DFT results

BaAu3Si (P21/m), Sn replacing Si, sublattice concentration 1/6 | HSE06 | substitution energy 0.09 eV
La2AuGa7 (P-4m2), neutral C interstitial defect, 30-atom supercell, referenced to the pure elements | r2SCAN+D4 (remark: doubtful: it includes the strain energy of another functional's geometry) | formation energy 2.37 eV
K2LiInAs2 (1 1 0) surface (Cmce), d_slab = 4.9 Å | optPBE-vdW | ionization energy 3.40 eV
MnRuCoSi (F-43m), (110) surface, 4.0 Å film | PBEsol | electronic DOS in a window of about ±0.2 eV centered on the Fermi energy 1.146 states/eV per atom | spin polarization near the Fermi level 31.01 % | largest local magnetic moment (spin contribution) 3.141 μ_B